Computed values

crystal, space group, functional, remark, Rb₂ScAgF₆–Cs₂ScAgF₆ mixing energy (R3̄ endmembers as reference) [meV per atom]
CsRbScAgF₆, "R3, rhombohedral", DFT (r2SCAN), doubtful: the cell and its end members may not have kept one structure, 2.576